Simulation summary

Cu2FeAlO4 in P-3m1 / PBEsol / volume per atom: 9.8 Å³/atom
BiBr2I in C2/m / vdW-DF / volume per atom: 42.8 Å³/atom
RbLiPtF6 in P-31c / PBEsol / volume per atom: 16.6 Å³/atom
SrPb2Te3 in P-3m1 / PET-OMat-S (machine-learned potential) / volume per atom: 36.5 Å³/atom